With HSEsol, we obtain for the (001) orthorhombic InNZr$_{2}$ surface [Cmcm, #63] (4.6-Å-thick slab) a work function of 3.48 eV. With mTASK, we obtain for Se substituting for O in Hf2O [Pnnm] (1 in 8) a density of states within about 0.4 eV of the Fermi level of 0.270 states/eV per atom. With DFT-r2SCAN, we obtain for the (0001) hexagonal copper diselenide surface [P6$_{3}$/mmc, #194] (9.7-Å-thick slab) a mean distance to the nearest neighbour of 2.457 Å, a distance between the film's outermost nuclei of 7.387 Å and a shortest distance between two atoms of 2.374 Å. Calculations on a thin (10$\bar{1}$0)-oriented layer of CaCdCs$_{2}$I$_{6}$ (~7 Å thick, outermost I replaced by Br) with DFT-PBEsol yield a mean distance to the nearest neighbour of 3.066 Å, a height between the outermost atoms of 4.232 Å and a distance from a replaced site to the nearest atom of the rest of the film of 2.724 Å. With DFT-PBEsol, we obtain for the S$_{\mathrm{P}}$ defect in cubic rhodium triphosphide [Im$\bar{3}$, #204] (1 of 24 replaced) a density of states within about 0.4 eV of the Fermi level of 0.256 states/eV per atom. With DFT-PBEsol, we obtain for the (110) tetragonal Hf$_{5}$Ru$_{4}$V surface [P4/mmm, #123] (6.8-Å-thick slab) (remark: doubtful) a theoretical band gap of 0.00 eV. Calculations on a thin (100)-oriented layer of Br$_{5}$InNa$_{4}$ (~14 Å thick ({310} of the parent cubic lattice)) with DFT-r2SCAN yield an ionization potential of 4.14 eV. With DFT-HSE06, we obtain for the (110) tetragonal Ga$_{2}$MnPd surface [P4/mmm, #123] (7.9-Å-thick slab) (remark: doubtful) a work function of 4.61 eV. Calculations on the Se$_{\mathrm{O}}$ defect (site 3 of 4) in triclinic Bi$_{5}$Fe$_{2}$O$_{12}$ [P$\bar{1}$, #2] (1 of 24 replaced) with MS1 (remark: not the ground state; doubtful: the cells may differ in a second way, such as a distortion that only some of them made, so their differences needn't come from the stated change) yield a density of states within about 0.4 eV of the Fermi level of 0.146 states/eV per atom, a spin polarisation near the Fermi level of -22.77 % and a largest spin moment on one atom of 3.210 μB. Calculations on the (11$\bar{2}$0) rhombohedral CdInSSb surface [R3m, #160] (11.0-Å-thick slab) with DFT (LDA) yield an ionization potential of 5.15 eV. Calculations on a thin (110)-oriented layer of Hf$_{2}$PdPt$_{3}$ (~7 Å thick, outermost Pd replaced by Au) with v2-sregTM yield a work function of 4.54 eV. Calculations on a neutral Zr vacancy in ZrCoPt2 [I4/mmm] (36-atom cell) with DFT-r2SCAN yield a density of states within about 0.4 eV of the Fermi level of 0.506 states/eV per atom, a spin polarisation near the Fermi level of -28.39 %, a net spin moment of the cell of 16.43 μB and a largest spin moment on one atom of 2.068 μB. With vdW-DF-cx, we obtain for Si substituting for C in TaMo3CN3 [P3m1] (1 in 4) (remark: doubtful: it includes the strain energy of another functional's geometry) a substitution energy of 3.12 eV. Calculations on a neutral Sb vacancy (3-fold site) in BiSbSTe2 [P1] (30-atom cell) with rev-vdW-DF2 (remark: doubtful: a reported test of magnetic order or of stability may not show what is said of it) yield a mean outward shift of the defect site's first shell of neighbours of 0.463 Å and a largest shift of a host atom of 0.948 Å. With optPBE-vdW, we obtain for tetragonal CaIn$_{6}$Pd [P4/mmm, #123] a density of states within about 0.4 eV of the Fermi level of 0.399 states/eV per atom. Calculations on Pb substituting for Ga in BaAgGaGe2 [I-4m2] (1 in 5) with DFT-HSE06 (remark: doubtful: it includes the strain energy of another functional's geometry) yield a substitution energy of 0.62 eV. With r2SCAN+D3(BJ)-ATM, we obtain for a neutral Y vacancy (next to 3 As, 2 Bi and 1 Se) in Y4BiAs2Se [P2/m] (32-atom cell, from the pure elements) a formation energy of 3.60 eV. With DFT-r2SCAN, we obtain for triclinic AsNa$_{2}$O$_{10}$PTe$_{2}$ [P1, #1] a mean distance from As to its 4 nearest neighbours of 1.700 Å. Calculations on the (100) surface of VPd [P4/nmm] (4.6 Å film) with DFT-HSE06 yield a density of states within about 0.2 eV of the Fermi level of 0.319 states/eV per atom. Calculations on the (100) stannite Ag$_{2}$CdGeSe$_{4}$ surface (14.7-Å-thick slab) with DFT-HSE06 yield an ionization potential of 6.39 eV. With DFT (LDA), we obtain for a neutral Al vacancy (site 2 of 3) in CuAl5 [P-6m2] (24-atom cell, Cu-rich) (remark: doubtful: it includes the strain energy of another functional's geometry) a formation energy of 0.49 eV. Calculations on the V$_{\mathrm{Hf}}^{×}$ defect in cubic F$_{6}$HfMn [Fm$\bar{3}$m, #225] (32-atom host supercell, chemical potentials taken from the elemental phases) with DFT-PBEsol yield a formation energy of 11.42 eV. Calculations on the Rh$_{\mathrm{Mo}}^{×}$ defect in tetragonal MgMoRh$_{2}$ [P4/mmm, #123] (periodic cell with 32 atoms) with DFT-r2SCAN yield a density of states within about 0.4 eV of the Fermi level of 0.611 states/eV per atom. Calculations on the (111) Cu3Au-type Pt$_{3}$Sn surface (9.3-Å-thick slab) with DFT-HSE06 yield a theoretical band gap of 0.00 eV.